Calculations on the reaction Al(dmae)2* + F* + Hdmae(g) → Al(dmae)3* + HF(g) (dmae = 2-dimethylaminoethoxide) at the added Al atom (originally bonded to 5 F) on α-AlF3(01-12) with one added AlF3 unit (1.92 nm² cell) with r2SCAN+rVV10 (remark: not checked against measurements) yield a reaction energy of the ligand's uptake of -0.25 eV.

With r2SCAN+rVV10, we obtain for the reaction Ge(hfac)3* + Hhfac(g) → Ge(hfac)4* + H* (on O) at a top Ge atom (originally bonded to 5 O) on clean rutile GeO2(110) surface (periodic surface cell, 1.43 nm² in area) (remark: not checked against measurements; a state may be metastable; crowded by its periodic images; sensitive to the slab's thickness) a reaction energy of the ligand's uptake of -0.27 eV.

Calculations on the reaction Hf(C2H5)3* + F* + Zn(C2H5)2(g) → Hf(C2H5)4* + ZnF(C2H5)(g) at the added Hf atom (originally bonded to 6 F) on (100) surface of HfF4 with one extra HfF4 unit (periodic surface cell, 1.52 nm² in area) with r2SCAN+rVV10 (remark: not checked against measurements) yield a reaction energy of the ligand's uptake of 1.82 eV.

With RPBE//r2SCAN+rVV10, we obtain for the reaction Mn* + Cl* + HI(g) → MnI* + HCl(g) at a top Mn atom (originally bonded to 5 Cl) on MnCl2 surface with (10-14) orientation (periodic surface cell, 1.58 nm² in area) (remark: not checked against measurements) a reaction energy of the ligand's uptake of 0.02 eV.

Calculations on the reaction Ga(NMe2)* + F* + HNMe2(g) → Ga(NMe2)2* + HF(g) at the added Ga atom (originally bonded to 6 F) on (01-12) surface of GaF3 with one extra GaF3 unit (periodic surface cell, 2.01 nm² in area) with ωB97M-V//r2SCAN+rVV10 (remark: not checked against measurements; a state may be metastable) yield a reaction energy of the ligand's uptake of -0.34 eV.

Calculations on the reaction Sr(C2H5)* + F* + C2H6(g) → Sr(C2H5)2* + HF(g) at a top Sr atom (originally bonded to 7 F) on SrF2(111) (1.29 nm² cell) with RPBE//r2SCAN+rVV10 (remark: not checked against measurements) yield a reaction energy of the ligand's uptake of 3.59 eV.

With RPBE//r2SCAN+rVV10, we obtain for the reaction Hf* + F* + CH3OH(g) → Hf(OCH3)* + HF(g) at a top Hf atom (originally bonded to 6 F; already out on the surface, 6.3 Å from its lattice site) on fluorinated (-111)-oriented slab of monoclinic HfO2 with 18.3 × 10¹⁴ fluorine atoms per cm² (1.31 nm² cell of a rebuilt version of the surface) (remark: not checked against measurements; includes a rearrangement of the surface; the surface has many rebuilt forms, and lower ones may exist; the surface is metastable, as it has a lower form) a reaction energy of the ligand's uptake of 1.44 eV.

Calculations on the reaction Ti(HCOO)* + F* + HCOOH(g) → Ti(HCOO)2* + HF(g) at a top Ti atom (originally bonded to 4 O and 2 F) on fluorinated anatase TiO2 (101) slab with 10.3 F atoms per square nanometre (periodic surface cell, 1.16 nm² in area) with r2SCAN+rVV10 (remark: not checked against measurements) yield a reaction energy of the ligand's uptake of 0.27 eV.

Calculations on the reaction Sn(tfac)* + F* + Htfac(g) → Sn(tfac)2* + HF(g) (tfac = trifluoroacetylacetonate) at a top Sn atom (originally bonded to 5 O and 1 F) on fluorinated rutile SnO2(110), with 9.3 F per nm² (1.29 nm² cell) with rev-vdW-DF2//r2SCAN+rVV10 (remark: not checked against measurements; a state may be metastable; sensitive to the slab's thickness) yield a reaction energy of the ligand's uptake of 1.75 eV.

With r2SCAN+rVV10, we obtain for the reaction Zr* + F* + H2(g) → ZrH* + HF(g) at a top Zr atom (originally bonded to 6 F) on (-111) surface of β-ZrF4 (periodic surface cell, 1.80 nm² in area) (remark: not checked against measurements) a reaction energy of the ligand's uptake of 2.38 eV.

With ωB97M-V//r2SCAN+rVV10, we obtain for the reaction Sc(OCH3)2* + CH3OH(g) → Sc(OCH3)3* + H* (on O) at a top Sc atom (originally bonded to 5 O) on bare bixbyite Sc2O3(111) (1.67 nm² cell) (remark: not checked against measurements; a state may be metastable) a reaction energy of the ligand's uptake of -1.30 eV.

With r2SCAN+rVV10, we obtain for the reaction In(CH3CN)* + CH3CN(g) → In(CH3CN)2* at a top In atom (originally bonded to 6 F) on InF3 surface with (01-12) orientation (periodic surface cell, 1.17 nm² in area) (remark: not checked against measurements; a state may be metastable) a reaction energy of the ligand's uptake of -0.07 eV.

Calculations on the reaction Mg* + dmpe(g) → Mg(dmpe)* (dmpe = 1,2-bis(dimethylphosphino)ethane) at a top Mg atom (originally bonded to 5 Cl) on MgCl2 surface with (10-14) orientation (periodic surface cell, 1.56 nm² in area) with ωB97M-V//r2SCAN+rVV10 (remark: not checked against measurements) yield a reaction energy of the ligand's uptake of -1.90 eV.

With RPBE//r2SCAN+rVV10, we obtain for the reaction Co* + Hacnac(g) → Co(acnac)* + H* (on O) (acnac = 4-iminopent-2-en-2-olate) at a top Co atom (originally bonded to 5 O) on bare CoO(100) (1.42 nm² cell) (remark: not checked against measurements; another spin state is close in energy) a reaction energy of the ligand's uptake of 0.18 eV.

Calculations on the reaction AlBr* + F* + HBr(g) → AlBr2* + HF(g) at a top Al atom (originally bonded to 3 F and 3 O) on fluorinated α-Al2O3(0001), θ(F) = 10.2 nm⁻² (1.37 nm² cell of a rebuilt version of the surface) with ωB97M-V//r2SCAN+rVV10 (remark: not checked against measurements; the surface has many rebuilt forms, and lower ones may exist) yield a reaction energy of the ligand's uptake of 0.45 eV.

With RPBE//r2SCAN+rVV10, we obtain for the reaction PbI* + F* + SiI4(g) → PbI2* + SiFI3(g) at a top Pb atom (originally bonded to 7 F) on (111) surface of β-PbF2 (periodic surface cell, 1.35 nm² in area) (remark: not checked against measurements; may include a rearrangement of the surface) a reaction energy of the ligand's uptake of -0.82 eV.

Calculations on the reaction Sn* + en(g) → Sn(en)* (en = ethylenediamine) at a top Sn atom (originally bonded to 6 F) on SnF4(001) (1.65 nm² cell) with ωB97M-V//r2SCAN+rVV10 (remark: not checked against measurements) yield a reaction energy of the ligand's uptake of -2.59 eV.

Calculations on the reaction Cu* + Cl* + H(Me2amd)(g) → Cu(Me2amd)* + HCl(g) (Me2amd = N,N'-dimethylacetamidinate) at a top Cu atom (originally bonded to 4 Cl) on CuCl2 surface with (001) orientation (periodic surface cell, 1.67 nm² in area) with RPBE//r2SCAN+rVV10 (remark: not checked against measurements; a ligand is more a radical than an anion; a lower magnetic state may exist; its electronic state is in doubt) yield a reaction energy of the ligand's uptake of 1.69 eV.

Calculations on the reaction Ba(NMe2)* + F* + HNMe2(g) → Ba(NMe2)2* + HF(g) at a top Ba atom (originally bonded to 7 F) on BaF2 surface with (111) orientation (periodic surface cell, 1.48 nm² in area) with r2SCAN+rVV10 (remark: not checked against measurements) yield a reaction energy of the ligand's uptake of 2.19 eV.

With HSE06-D3(BJ)//r2SCAN+rVV10, we obtain for the reaction Al(OCH3)* + F* + CH3OH(g) → Al(OCH3)2* + HF(g) at a top Al atom (originally bonded to 3 N and 3 F) on AlN(0001), with three F for every four top Al atoms (1.33 nm² cell) (remark: not checked against measurements; a state may be metastable; the polar slab has an unscreened field) a reaction energy of the ligand's uptake of -0.10 eV.

Calculations on the reaction HfH3* + F* + H2(g) → HfH4* + HF(g) at a top Hf atom (originally bonded to 6 F) on amorphous HfOF2 (a-HfOF2) (periodic surface cell, 1.39 nm² in area) with ωB97M-V//r2SCAN+rVV10 (remark: not checked against measurements; one site of one small amorphous model) yield a reaction energy of the ligand's uptake of 1.81 eV.

Calculations on the reaction Ga(Me2amd)2* + F* + H(Me2amd)(g) → Ga(Me2amd)3* + HF(g) (Me2amd = N,N'-dimethylacetamidinate) at a top Ga atom (originally bonded to 3 N and 3 F) on GaN(0001) at θ(F) = 0.75 ML with respect to top-layer Ga (periodic surface cell, 1.40 nm² in area) with rev-vdW-DF2//r2SCAN+rVV10 (remark: not checked against measurements; a state may be metastable; the polar slab has an unscreened field) yield a reaction energy of the ligand's uptake of 0.21 eV.

Calculations on the reaction Zr* + CH3SH(g) → Zr(SCH3)* + H* (on O) at a top Zr atom (originally bonded to 6 O) on bare monoclinic ZrO2(-111) (1.33 nm² cell) with rev-vdW-DF2//r2SCAN+rVV10 (remark: not checked against measurements) yield a reaction energy of the ligand's uptake of -1.56 eV.

With RPBE//r2SCAN+rVV10, we obtain for the reaction Hf* + F* + Hacac(g) → Hf(acac)* + HF(g) at a top Hf atom (originally bonded to 6 F) on HfF4 surface with (-111) orientation (periodic surface cell, 1.78 nm² in area) (remark: not checked against measurements) a reaction energy of the ligand's uptake of 0.13 eV.

Calculations on the reaction Mg* + F* + CH3SH(g) → Mg(SCH3)* + HF(g) at a top Mg atom (originally bonded to 5 F) on MgF2 surface with (110) orientation (periodic surface cell, 1.58 nm² in area) with RPBE//r2SCAN+rVV10 (remark: not checked against measurements) yield a reaction energy of the ligand's uptake of 1.56 eV.